We ran LDA on hexagonal ZrTiCl2F2 (No. 187) (superlattice period 1 + 1) and found that its ΔHf is -2.1 eV per atom. We ran LDA on a sheet of MoS2 and found that its valence band maximum below the vacuum level is 6.2 eV. When a sheet of Cd2AsBr (two layers, parallel, Cd over Br) is calculated with PBE+D3(BJ) (remark: doubtful), the vacuum work function is 4.5 eV. We ran PBE+D3(BJ) on an atomically thin sheet of Al2GeI2 and found that its unit-cell parameter a is 3.877 angstrom, its mean distance to the closest neighbouring atom is 2.743 angstrom and its out-of-plane distance between the outermost atoms is 6.492 angstrom. We ran PBE+D3(BJ) on hexagonal tungsten(IV) sulfide (No. 194) and found that its average electron effective mass is 0.50 m_0. When LiScSeS (P3m1) (2 + 2 superlattice) is calculated with PET-MAD-S 1.6 (machine-learned potential), the B0 is 55 GPa. When an atomically thin sheet of B2CTe (bilayer, parallel stacking, B over B) is calculated with rev-vdW-DF2, the density of electronic states g(E) within roughly 0.2 eV on either side of the Fermi level is 0.214 states/eV per atom and the binding energy per unit area between the two layers is 0.746 J/m^2. We ran r2SCAN on Pb4GeCSn2 (P3m1) (1 + 1 superlattice) and found that its average volume per atom is 32 A^3/atom.